First-principles data

crystal & symmetry & experiment & theory & remark & formation energy [eV per atom] \\
\hline
W3S4Se2 & Cm & - & r²SCAN+rVV10 & doubtful: it includes the strain energy of another functional's geometry & -0.84 \\
BaCdOSe & Pm, no. 6 & - & MACE-MPA-0 (machine-learned potential) & - & -1.58 \\
Sn$_{2}$Mo$_{2}$Se$_{7}$S & Pm, no. 6 & - & PBE+D3(BJ) & - & -0.35 \\
Ti$_{2}$SiGe & C2/m, no. 12 & - & DFT (LDA) & - & -0.55 \\
low cristobalite (SiO$_{2}$) & - & formation enthalpy = -909.5 kJ/mol, or -3.142 eV/atom (α-cristobalite, 298 K) & DFT-PBE & - & -2.70 \\
AlGa$_{3}$N$_{4}$ & Pm$\bar{3}$m, no. 221 & - & DFT-r2SCAN & - & -0.48 \\
ScInAlGaO$_{6}$ & Cm, no. 8 & - & DFT-PBEsol & - & -2.57 \\
HfZrBr$_{2}$Cl$_{6}$ & P1, no. 1 & - & DFT (LDA) & doubtful: it includes the strain energy of another functional's geometry & -1.95 \\